First-principles data

With WC, we obtain for orthorhombic AlY2Zn in #38 (remark: doubtful: it includes the strain energy of another functional's geometry) an energy relative to the Fm-3m structure of 42.99 meV/atom. With WC, we obtain for hexagonal zirconium monogermanide (ZrGe) in #194 (remark: doubtful: it includes the strain energy of another functional's geometry) an energy relative to the Fm-3m structure of 193.2 meV/atom.